{"formula": "sinhalite (MgAlBO₄)", "xc": "r2SCAN meta-GGA", "calculated band gap E_g [eV]": 6.72}
{"formula": "Ca₂RhSi₂", "sg": "C2/m", "xc": "r2SCAN meta-GGA", "calculated band gap E_g [eV]": 0.00}